[RPBE] Si diffusion along the (21-31) twin boundary in hcp Ru (remark: the same calculation in r2SCAN missed its lab check): energy of the substitutional Si above the most stable state of Si there = 0.00 eV, energy of the pair of substitutional Si and a vacancy on Ru sites above the most stable state of Si there = 1.32 eV, energy of the Si interstitial or interstitialcy above the most stable state of Si there = 0.34 eV